DFT results

copper(II) metasilicate (CuSiO$_3$) [#51] was studied in PBEsol+DMFT (remark: not the ground state), where its largest local d moment surviving at long times in the paramagnet equals 0.856 μ_B and its highest instantaneous on-site magnetic moment of the d electrons equals 0.936 μ_B.
Ti3Zr3Au2 [R32] was studied in PBEsol+DMFT, where its largest local d moment surviving at long times in the paramagnet equals 0.203 μ_B and its highest instantaneous on-site magnetic moment of the d electrons equals 1.657 μ_B.